Calculated properties

When MgAl2S4 in R-3m is calculated with r²SCAN, the D_calc is 2.32 g/cm^3, the energy relative to competing phases is 27 meV per atom and the energy of cohesion is 4.33 eV per atom.
When MgCsCl3 in P63/mmc is calculated with r²SCAN+rVV10, the D_calc is 3.19 g/cm^3, the energy relative to competing phases is -26 meV per atom and the energy of cohesion is 3.66 eV per atom. Measurements on it find a density of 3.09 g/cm³ (hexagonal, CsNiCl3 type, single crystal, X-ray density).
When Mn3AlC in Pm-3m is calculated with r²SCAN, the D_calc is 5.46 g/cm^3, the energy of cohesion is 4.36 eV per atom and the electronic density of states at the Fermi level N(EF) is 0.515 per eV per atom.
We ran GGA-PBEsol on Zr3Cu2As2Te2 in P-3m1 and found that its D_calc is 7.28 g/cm^3 and its electronic density of states at the Fermi level N(EF) is 0.59 per eV per atom.
We ran r²SCAN+rVV10 on CuReO4 in P2/c and found that its D_calc is 8.13 g/cm^3 and its energy of cohesion is 5.39 eV per atom. When CuReO4 (phase not stated) is measured, the density is 5.7 g/cm³.
We ran r²SCAN+rVV10 on W2O3Se5 in Cc and found that its D_calc is 5.50 g/cm^3, its energy relative to competing phases is 330 meV per atom and its energy of cohesion is 4.67 eV per atom.
We ran r²SCAN+rVV10 on rhombohedral YOF in R-3m and found that its D_calc is 5.28 g/cm^3, its energy relative to competing phases is -31 meV per atom and its energy of cohesion is 6.96 eV per atom. Experiment gives YOF (R-3m) a density of 5.23 g/cm³ (rhombohedral, powder, X-ray density, X-ray diffraction).
When Cu2LaP2 in I4/mmm (no spin) is calculated with r²SCAN+rVV10, the D_calc is 6.46 g/cm^3, the energy of cohesion is 4.76 eV per atom and the electronic density of states at the Fermi level N(EF) is 0.293 per eV per atom.